Calculated properties

1. monoclinic Pb₄SnS₂Te₃ (space group C2/m, monoclinic): PET-OMat-S (machine-learned potential) formation enthalpy -0.41 eV atom⁻¹
2. monoclinic ordered SnS₁.₂₅Se₀.₇₅ (space group Cm, monoclinic): PET-OMAD-S (machine-learned potential) (remark: doubtful: it includes the strain energy of another functional's geometry) formation enthalpy -0.39 eV atom⁻¹
3. tetragonal ordered W₀.₅Mo₀.₅S₃ (space group P4mm, tetragonal): WC formation enthalpy -0.13 eV atom⁻¹
4. orthorhombic Pb₂InN (space group Cmcm, orthorhombic): PET-MAD-S 1.6 (machine-learned potential) formation enthalpy 0.38 eV atom⁻¹
5. monoclinic TcO₂ (technetium dioxide) (space group P2₁/c, monoclinic): DFT-PBE formation enthalpy -1.44 eV atom⁻¹; vs measured: formation enthalpy -433 kJ/mol (monoclinic)
6. trigonal Hf₃Ru₃BiAs₂ (space group P3, trigonal): MACE-MPA-0 (machine-learned potential) formation enthalpy -0.54 eV atom⁻¹
7. cubic BaSb₂ (space group Pa3̄, cubic): PBE+D3(BJ) formation enthalpy -0.16 eV atom⁻¹
8. monoclinic TaWGe₂Si₂ (space group Cm, monoclinic): DFT-PBE formation enthalpy -0.18 eV atom⁻¹
9. 3R-MoSSe: PBE+D3(BJ) formation enthalpy -0.85 eV atom⁻¹
10. orthorhombic TiNiSi₂ (space group Pmn2₁, orthorhombic): DFT (r2SCAN) formation enthalpy -0.54 eV atom⁻¹
11. InBN2 (space group P-6m2): rVV10 formation enthalpy 1.16 eV atom⁻¹
12. cubic LiAg₂Ge (space group Fm3̄m, cubic): PET-MAD-S 1.6 (machine-learned potential) formation enthalpy -0.12 eV atom⁻¹